Computed values

According to HSEsol, LiGaO2 (P4mm) has a theoretical min. direct gap of 2.221 eV. In the lab, LiGaO2 (Pna21) shows a band gap of 5.2 eV.